First-principles data

Task: estimate the DD-PBE0 on HSE06 geometries result for the F$_\text{N}$-Mn$_\text{Ga}$ associate in wurtzite gallium(III) nitride (P6$_{3}$mc, hexagonal) (charge +1, spin 5/2, about Cs symmetry, nucleus: Ga with 4 N at 1.92 to 1.96 Å, 3.08 Å from the atom with the most spin, mean of 2 alike) (remark: the sign means little, as η is near 1).
Answer: ⁶⁹Ga nuclear quadrupole coupling eQV_zz/h -5.67 MHz

Q: What does DFT-HSE06 give for the Li$_\text{Ga}$-N$_\text{O}$ associate in monoclinic gallium(III) oxide (charge 0, spin 1/2, on the O site with 3 Ga at a mean 1.91 Å and the Ga site with 6 O at a mean 2.00 Å, about C1 symmetry, nucleus: Ga with 5 O at 1.94 to 2.03 Å and 1 N at 2.11 Å, 2.11 Å from the atom with the most spin)?
A: The ⁶⁹Ga nuclear quadrupole coupling eQV_zz/h is 13.4 MHz, the η$_{Q}$ is 0.81, the atomic spin population (Voronoi partitioning) is -0.002 electrons, the spin-up minus spin-down s occupation in the atom's PAW sphere is -0.003 electrons, the p-orbital spin population in the atom's PAW sphere is -0.004 electrons and the integrated d spin density inside the atomic PAW sphere is 0.002 electrons.